DFT results

* rhombohedral CdCl<sub>2</sub> (#166), sheet, 1 monolayer: LDA cleaving energy 0.17 J m-2
* skippenite (Bi2Se2Te) (R-3m), sheet, 2 layers: PBE+D3(BJ) cleaving energy 0.42 J m-2
* monoclinic GaNbS<sub>2</sub>Se<sub>2</sub> (#6), sheet, layer count 2: PET-OMAD-S+D3(BJ) (machine-learned potential) cleaving energy 0.75 J m-2
* monoclinic Ti<sub>2</sub>Sn<sub>3</sub>S<sub>10</sub> (#12), sheet, layer count 2: PBE+D3(BJ) cleaving energy 0.39 J m-2
* rhombohedral GaS (#166), sheet, 1 monolayer: r2SCAN+D3(BJ) cleaving energy 0.26 J m-2
* hexagonal SnO<sub>2</sub> (#186), sheet, 1 monolayer: PET-MAD-S 1.6+D3(BJ) (machine-learned potential) cleaving energy 0.30 J m-2
* monoclinic ZrPtS<sub>2</sub>Se<sub>2</sub> (#6), sheet, layer count 4: PBE+D3(BJ) cleaving energy 0.52 J m-2
* rhombohedral Sb<sub>2</sub>SeTe<sub>2</sub> (#160), sheet, 1 monolayer: PBE+D3(BJ) cleaving energy 0.48 J m-2
* 1T-HfS<sub>2</sub> (#164), sheet, 1 monolayer: PBE+D3(BJ) cleaving energy 0.40 J m-2
* hexagonal MoSTe (#186), sheet, 1 monolayer: PBE+D3(BJ) cleaving energy 0.69 J m-2
* 3R-NbSe<sub>2</sub> (#160), sheet, layer count 2: rev-vdW-DF2 cleaving energy 0.43 J m-2
* rhombohedral InS (#160), sheet, layer count 4: PET-OMat-S+D3(BJ) (machine-learned potential) cleaving energy 0.32 J m-2
* HfZrSe3Te (Pm), sheet, 2 layers: PBE+D3(BJ) cleaving energy 0.46 J m-2
* rhombohedral In<sub>2</sub>TeSe (#160), sheet, layer count 2: PBE+D3(BJ) cleaving energy 0.32 J m-2
* tetragonal ZnSe (#129), sheet, 1 monolayer: PBE+D3(BJ) cleaving energy 0.38 J m-2
* monoclinic WMoS<sub>3</sub>Se (#8), sheet, layer count 2: PBE+D3(BJ) cleaving energy 0.58 J m-2